{"formula": "In4SnPb3", "sg": "C222", "xc": "GGA-PBEsol", "D(E) averaged from about 0.4 eV below to about 0.4 eV above E_F [states/eV per atom]": 0.490, "ΔE_mix vs. I41/amd InSn and I41/amd InPb [meV per atom]": 2.312}